First-principles data

Q: What does r2SCAN ΔSCF on r2SCAN+rVV10 geometries give for an S atom (bonded to H and C, and to Si of the surface) of intact adsorbed EtSH on unpassivated Si(111) surface in the 2×2 adatom–rest-atom structure (coverage 0.65 per nm²) (remark: its lab check passed, but had no case like this; the real surface's full reconstruction is left out; at best metastable, as a reacted form is lower; less sure, as electrons probably drifted into a level that the hole pulls down)?
A: The S 2p3/2 BE (vs. E_vac of the adsorbate-free surface, one-point calibration to experiment) is 169.45 eV.

Task: estimate the RPBE//r2SCAN+rVV10 result for the reaction PH3(g) → PH2* + H* (dissociative adsorption; PH2 goes to the Ga atom and H to the As atom) at two bonded surface atoms (bare Ga and bare As) on clean GaAs (111)A substrate with the (2×2) surface structure (1.66 nm² cell) (remark: r2SCAN+rVV10 missed its lab check on barriers).
Answer: E_a (relative to the adsorbed state) 1.24 eV, E_TS relative to separated reactants 1.20 eV and reverse barrier 1.00 eV